Simulation summary

HISS predicts that W2N (P63/mmc) has a mean density of states in a window of roughly ±0.4 eV centred on E_F of 0.381 states/eV per atom. HSE12s predicts that Ag12Ga3Sn (P4/mmm) (remark: doubtful: the k-mesh, or the interpolation on it, may be too coarse) has a mean density of states in a window of roughly ±0.4 eV centred on E_F of 0.305 states/eV per atom.